Sn-substituted 4H-SiC (P63mc, 2.78% of Si atoms replaced, dopant density 1.3×10²¹ cm⁻³), periodic array of neutral dopants, site beside 4 C (hexagonal), at the undoped r2SCAN lattice, site symmetry 3m, no spin-orbit coupling | HSE06 on r2SCAN geometries (remark: not checked against measurements; another form is close in energy, and other methods may prefer it) | number of free carriers per dopant atom in the host bands: 0.00 | energy separation of filled and empty bands in the doped crystal at the calculated k-points: 3.109 eV
Al(CH3)F on Rh(211) | rev-vdW-DF2 (remark: some starts fell apart, so it may be short-lived) | q_ads (Bader): 0.93 e | ΔΦ (after minus before adsorption) at one adsorbate per 1.07 nm²: 0.20 eV | wavenumber of the stiffest harmonic adsorbate mode: 3002 cm^-1
Ni5Ga3 (Cmmm), r2SCAN structure, axes c < a < b | HSE06 + Boltzmann transport with a constant mean free path (remark: the same calculation in r2SCAN missed its lab check; a component's sign depends on the scattering that is assumed) | ordinary Hall effect (OHE) coefficient in a weak a-axis magnetic field at 295 K (negative for electrons): -1.56 ×10⁻¹⁰ m³/C | ordinary Hall effect (OHE) coefficient in a weak b-axis magnetic field at 295 K (negative for electrons): -3.54 ×10⁻¹⁰ m³/C | low-field ordinary R_H (295 K, H ∥ c): -1.78 ×10⁻¹⁰ m³/C | ordinary Hall effect (OHE) coefficient averaged over orientations at 295 K (weak field, negative for electrons): -2.30 ×10⁻¹⁰ m³/C
amorphous SiBCN network in which 8% of the atoms are hydrogen (simulation cell Si28B24N54C8H10), reaction B-C + H2 → B-H + H-C of one molecule with one B-C bond, at one 1.72 Å bond picked for a low transition state, with the attacked B bonded to 1 N and 2 C, and the leaving C to 4 B at angles of 87°, 109° and 119° to the bond, in the product | r2SCAN+rVV10 (remark: the glass is a bond-switching model) | net atomic charge on the attacked B (Bader): 2.03 e | Bader charge q(C) of the leaving atom: -2.00 e | atoms-in-molecules (AIM) net charge of the molecule's attacking hydrogen: -0.63 e | Bader charge on the transferred H atom: 0.03 e
gas-phase reaction Ir(dmap)3 + H2O → Ir(OH)(dmap)2 + Hdmap, dmap: 1-dimethylamino-2-propoxo | PBE0-D3(BJ) (remark: not checked against measurements) | ΔH_298K for the reaction: 48.2 kJ mol⁻¹ | ΔrS(298 K, 1 bar): 90 J/(mol K)
α-cristobalite SiO2(101) surface with a single-silanol density of 4.9 nm⁻², reaction O-AlMe(OiPr)* + H → O-AlMe* + iPrOH (ligand's removal by a hydrogen atom; following O-H* + AlMe2(OiPr) → O-AlMe(OiPr)* + CH4; the grafted Al is bonded to one O and one OH of the surface), 1.63 nm² cell | transition-state theory on RPBE//r2SCAN+rVV10 (remark: not checked against measurements; the products lie above the transition state) | log10 of the number of barrier crossings per second per free site from the gas at 1 Torr, 100 °C: -7.5 | log10 of the number of barrier crossings per second per free site from the gas at 1 Torr, 200 °C: -4.9 | log10 of the number of barrier crossings per second per free site from the gas at 1 Torr, 300 °C: -3.1 | log10 of the number of barrier crossings per second per free site from the gas at 1 Torr, 400 °C: -1.9
substrate-free Hf0.5Zr0.5O2 film with a thickness of 4 cation layers, cut parallel to the (001) plane of the polar Pca21 crystal, polar axis c, Hf and Zr in alternate planes, with 2 × (O replaced by 2 F) on each face per 26 Å² cell, faces named by its polarization as cut | one-shot HSE06 on r2SCAN+rVV10 orbitals and geometries (remark: not checked against measurements; the film left that phase as it relaxed, and what it became depends on the search; rough, as the bare film leaves this phase) | reaction energy ΔE_r of the pristine film with HF, releasing H2O, per O replaced by 2 F (negative if favourable): -2.361 eV
dissociation of adsorbed Ta(C2H5)I4 into adsorbed TaI4 and C2H5 on the Al-terminated Al3Ta(110) surface | rev-vdW-DF2 (remark: this method missed its lab check) | intrinsic activation energy of the surface step, from the adsorbed reactant: 0.29 eV